PBE predicts that the copper tantalum molybdenum sulfide CuTaMo2S6 in P6_3/mcm has a density of 6.01 g/cm³, an energy above competing phases of 38 meV/atom and a cohesive energy of 5.10 eV/atom.
r2SCAN predicts that the barium lanthanum bismuth oxide Ba2LaBiO6 in R-3 has a density of 6.99 g/cm³, an energy above competing phases of -64 meV/atom and a cohesive energy of 5.33 eV/atom.
r2SCAN predicts that the Lu-Pd-Zn compound LuPdZn2 in F-43m has a density of 10.06 g/cm³, a cohesive energy of 3.34 eV/atom and a states at Fermi level of 0.48 per eV per atom.
r2SCAN+rVV10 gives the cesium thallium fluoride CsTlF2 in R-3m a density of 6.63 g/cm³, an energy above competing phases of 45 meV/atom and a cohesive energy of 3.59 eV/atom.
r2SCAN+rVV10 predicts that the mercury platinum chloride HgPtCl6 in R3 has a density of 5.05 g/cm³ and a cohesive energy of 2.61 eV/atom.
r2SCAN+U gives Ba2SmFe3O8 in P4/mmm a density of 6.47 g/cm³ and an energy above competing phases of -12 meV/atom.
r2SCAN+rVV10 gives the sodium magnesium nickel oxide Na2MgNi6O14 in C2 a density of 4.54 g/cm³ and a cohesive energy of 4.46 eV/atom.
r2SCAN+U gives Al2VO4 in Imma a density of 4.17 g/cm³ and an energy above competing phases of 59 meV/atom.
r2SCAN predicts that the Fe-Be compound FeBe in P6_3/mmc has a density of 5.56 g/cm³, an energy above competing phases of 116 meV/atom, a cohesive energy of 4.29 eV/atom and a states at Fermi level of 0.31 per eV per atom.
r2SCAN predicts that BaSrAsI in P6_3mc has a density of 4.51 g/cm³ and a cohesive energy of 3.71 eV/atom.
PBE gives the calcium platinum boride Ca5Pt9B2 in R-3m a density of 11.54 g/cm³, an energy above competing phases of 103 meV/atom, a cohesive energy of 5.25 eV/atom and a states at Fermi level of 0.31 per eV per atom.
r2SCAN+rVV10 gives lutetium sesquitelluride in R-3m a density of 7.43 g/cm³, an energy above competing phases of 72 meV/atom and a cohesive energy of 4.82 eV/atom. Experimentally, Lu2Te3 (Fddd) has a density of 7.8 g/cm³.
r2SCAN+U+rVV10 predicts that the manganese chromium iodide MnCr2I6 in Pnnm has a density of 5.03 g/cm³ and an energy above competing phases of 48 meV/atom.
r2SCAN predicts that thallium tantalum selenide in P-43m has a density of 3.75 g/cm³, an energy above competing phases of 89 meV/atom and a cohesive energy of 3.66 eV/atom.
r2SCAN predicts that AgBaSeF in P4/nmm has a density of 6.34 g/cm³, an energy above competing phases of -55 meV/atom and a cohesive energy of 4.36 eV/atom.
r2SCAN predicts that the manganese nickel copper germanide Mn4Ni7Cu2Ge3 in R3m has a density of 8.44 g/cm³, an energy above competing phases of 51 meV/atom, a cohesive energy of 4.27 eV/atom and a states at Fermi level of 0.64 per eV per atom.
r2SCAN+rVV10 predicts that the calcium lanthanum telluride Ca3La2Te6 in R-3m has a density of 4.96 g/cm³, an energy above competing phases of 78 meV/atom and a cohesive energy of 4.57 eV/atom.
r2SCAN gives Cu2Mn3O8 in C2/m a density of 5.36 g/cm³, an energy above competing phases of 13 meV/atom and a cohesive energy of 4.70 eV/atom. In the lab, it shows a density of 5.23 g/cm³ (monoclinic, single crystal, directly measured density, not X-ray).
r2SCAN predicts that the lead copper oxide PbCuO3 in Cc has a density of 8.77 g/cm³, an energy above competing phases of 56 meV/atom, a cohesive energy of 3.88 eV/atom and a states at Fermi level of 0.14 per eV per atom.
r2SCAN predicts that CsTl2F6 in Fm-3m (no spin) has a density of 5.91 g/cm³, a cohesive energy of 3.32 eV/atom and a states at Fermi level of 0.11 per eV per atom.
r2SCAN predicts that Mn3As2 in F-43m has a density of 5.04 g/cm³, an energy above competing phases of 77 meV/atom and a cohesive energy of 3.45 eV/atom.
r2SCAN predicts that the K-Rh-Pb compound KRh3Pb2 in P6/mmm has a density of 9.74 g/cm³, an energy above competing phases of 176 meV/atom, a cohesive energy of 3.80 eV/atom and a states at Fermi level of 0.66 per eV per atom.
r2SCAN gives Cs2WNF5 in I4mm a density of 4.68 g/cm³ and a cohesive energy of 4.66 eV/atom.
r2SCAN gives the Zr-Cd-Pb compound Zr5CdPb3 in P6_3/mcm a density of 9.66 g/cm³, an energy above competing phases of -12 meV/atom, a cohesive energy of 4.57 eV/atom and a states at Fermi level of 0.67 per eV per atom.